Computed values

Fm-3m LiF(100) on Fd-3m Ge(100)
functional: r2SCAN+rVV10
remark: this method missed its lab check
conduction band offset (LiF relative to Ge): 5.47 eV

cubic ZnSe(110)/tetragonal CuAlSe2(110) interface
functional: r2SCAN+rVV10 with dielectric-dependent hybrid r2SCAN band edges
remark: this method missed its lab check
conduction band offset (ZnSe relative to CuAlSe2): -0.51 eV

hexagonal GaN(11-20)/rhombohedral Bi2Te3(0001) interface
functional: HSE06
remark: this method missed its lab check
conduction band offset (GaN relative to Bi2Te3): 2.53 eV

cubic GaSb(110)/tetragonal CuInTe2(110) interface
functional: r2SCAN+rVV10
remark: this method missed its lab check
conduction band offset (GaSb relative to CuInTe2): 0.13 eV

cubic GaSb(110)/cubic ZnTe(110) interface
functional: r2SCAN+rVV10 with HSE06 band edges
remark: this method missed its lab check
conduction band offset (GaSb relative to ZnTe): -0.63 eV
observed: the interface of GaSb with ZnTe: conduction band offset 1.25 eV (ZnTe's edge is the higher, (110) face, crystalline ZnTe on GaSb(110), photoemission)

cubic Si(110)/cubic BeTe(110) interface
functional: HSE06
remark: this method missed its lab check
conduction band offset (Si relative to BeTe): -1.07 eV

cubic BN(110)/cubic C(110) interface, fit 2
functional: HSE06
remark: this method missed its lab check
conduction band offset (BN relative to C): -1.03 eV

F-43m GaSb(110) on I-42d CuAlTe2(110)
functional: r2SCAN+rVV10 with HSE06 band edges
remark: this method missed its lab check
conduction band offset (GaSb relative to CuAlTe2): -0.74 eV